* Pb2CdO2Cl2 (C2/m): the RPA on parting layers (on PBEsol's orbitals, with r2SCAN+rVV10's spacing and relaxation) RPA interlayer binding energy 21.4 meV/Å^2